DFT results

CoRh2Pt8 [C2/m] by r2SCAN + SOC => orbital moments (spins along [0.26 0 1], Co) 0.054 μB, orbital moments (spins along [0.26 0 1], Rh) 0.024 μB, orbital moments (spins along b, Co) 0.051 μB, orbital moments (spins along b, Rh) 0.030 μB
K2PtCl6-type Cs2TcCl6 by r2SCAN + SOC => orbital moments (spins along c, Tc) -0.019 μB, orbital moments (spins along a, Tc) -0.019 μB
FeCo3Al4 [P4/mmm] by r2SCAN + SOC => orbital moments (spins along c, Fe) 0.042 μB, orbital moments (spins along a, Fe) 0.046 μB
NiPd3Zn [C2/c] by r2SCAN + SOC => orbital moments (spins along [2 0 −3], Ni) 0.074 μB